DFT results

gaseous SnMe3(NMe2)⁻, doublet, anion of: (dimethylamido)trimethyltin; ωB97X-D3(BJ) (remark: the ion is at best metastable); min. Sn-C distance (centre to ligand) 2.186 Å; longest Sn–C distance from the central atom to a ligand 2.284 Å; interatomic distance d(Sn-N) 2.237 Å; smallest C–Sn–C valence angle 95 deg; maximum bond angle θ(C-Sn-C) 102 deg; smallest ∠(C–Sn–N) 92 deg
gaseous SnMe3(OAc)⁺, doublet, cation of: (acetato)trimethyltin; ωB97X-D3(BJ); min. Sn-C distance (centre to ligand) 2.093 Å; longest Sn–C distance from the central atom to a ligand 2.598 Å; min. Sn-O distance (centre to ligand) 2.105 Å; longest Sn–O distance from the central atom to a ligand 2.151 Å; smallest C–Sn–C valence angle 92 deg; maximum bond angle θ(C-Sn-C) 136 deg
gaseous SnMe3(acac)⁺, doublet, cation of: (acetylacetonato)trimethyltin; ωB97X-D3(BJ); min. Sn-C distance (centre to ligand) 2.095 Å; longest Sn–C distance from the central atom to a ligand 2.740 Å; min. Sn-O distance (centre to ligand) 2.032 Å; longest Sn–O distance from the central atom to a ligand 2.062 Å; smallest C–Sn–C valence angle 86 deg; maximum bond angle θ(C-Sn-C) 136 deg
gaseous SnMeEt⁺, doublet, cation of: ethyl(methyl)tin; ωB97X-D3(BJ); min. Sn-C distance (centre to ligand) 2.131 Å; longest Sn–C distance from the central atom to a ligand 2.168 Å; θ_C-Sn-C 116 deg
gaseous SnMe3(OtBu); PBE0-D3(BJ); shortest Sn-C bond in the coordination sphere of the central atom 2.132 Å; longest tin-carbon distance from centre to ligand 2.143 Å; R(Sn-O), central atom-ligand 1.983 Å; IAO net atomic charge on the central tin atom 1.36 e; Bader charge of the central Sn atom 1.81 e
gaseous Sn(EtCp)2; PBE0-D3(BJ); shortest Sn-C bond in the coordination sphere of the central atom 2.531 Å; longest tin-carbon distance from centre to ligand 2.878 Å; IAO net atomic charge on the central tin atom 0.73 e; Bader charge of the central Sn atom 1.01 e
gaseous SnMe3(CF3)⁺, doublet, cation of: trimethyl(trifluoromethyl)tin; ωB97X-D3(BJ); min. Sn-C distance (centre to ligand) 2.101 Å; longest Sn–C distance from the central atom to a ligand 2.725 Å; smallest C–Sn–C valence angle 93 deg; maximum bond angle θ(C-Sn-C) 120 deg
gaseous SnCpMe3, name: (cyclopentadienyl)trimethyltin; ωB97X-D3(BJ); min. Sn-C distance (centre to ligand) 2.121 Å; longest Sn–C distance from the central atom to a ligand 3.621 Å; smallest C–Sn–C valence angle 110 deg; maximum bond angle θ(C-Sn-C) 112 deg; θ$_{min}$(C–Sn–Cp) 84 deg; maximum C–Sn–Cp angle 119 deg
gaseous SnMe2(CF3)⁺, singlet, cation of: dimethyl(trifluoromethyl)tin; ωB97X-D3(BJ); min. Sn-C distance (centre to ligand) 2.092 Å; longest Sn–C distance from the central atom to a ligand 2.201 Å; smallest C–Sn–C valence angle 115 deg; maximum bond angle θ(C-Sn-C) 129 deg
gaseous SnMe3(OAc), name: (acetato)trimethyltin; ωB97X-D3(BJ); min. Sn-C distance (centre to ligand) 2.116 Å; longest Sn–C distance from the central atom to a ligand 2.127 Å; min. Sn-O distance (centre to ligand) 2.059 Å; longest Sn–O distance from the central atom to a ligand 2.781 Å; smallest C–Sn–C valence angle 112 deg; maximum bond angle θ(C-Sn-C) 118 deg
gaseous SnMe3(NHMe)⁻, doublet, anion of: trimethyl(methylamido)tin; ωB97X-D3(BJ) (remark: the ion is at best metastable); min. Sn-C distance (centre to ligand) 2.184 Å; longest Sn–C distance from the central atom to a ligand 2.280 Å; interatomic distance d(Sn-N) 2.223 Å; smallest C–Sn–C valence angle 95 deg; maximum bond angle θ(C-Sn-C) 102 deg; smallest ∠(C–Sn–N) 92 deg
gaseous SnMe2(NMe2)⁻, singlet, anion of: (dimethylamido)dimethyltin; ωB97X-D3(BJ); min. Sn-C distance (centre to ligand) 2.223 Å; longest Sn–C distance from the central atom to a ligand 2.236 Å; interatomic distance d(Sn-N) 2.147 Å; θ_C-Sn-C 93 deg; smallest ∠(C–Sn–N) 94 deg; ∠(C–Sn–N)_max 97 deg
gaseous SnMe3(dmp), name: (3-dimethylaminopropyl)trimethyltin; ωB97X-D3(BJ); min. Sn-C distance (centre to ligand) 2.137 Å; longest Sn–C distance from the central atom to a ligand 2.152 Å; interatomic distance d(Sn-N) 3.104 Å; smallest C–Sn–C valence angle 103 deg; maximum bond angle θ(C-Sn-C) 115 deg; smallest ∠(C–Sn–N) 70 deg
gaseous SnMe3(iPr); PBE0-D3(BJ); shortest Sn-C bond in the coordination sphere of the central atom 2.150 Å; longest tin-carbon distance from centre to ligand 2.170 Å; IAO net atomic charge on the central tin atom 1.15 e; Bader charge of the central Sn atom 1.58 e
gaseous SnCp2⁻, doublet, rearranged, anion of: bis(cyclopentadienyl)tin; ωB97X-D3(BJ); d$_{min}$(Sn–C) 2.503 Å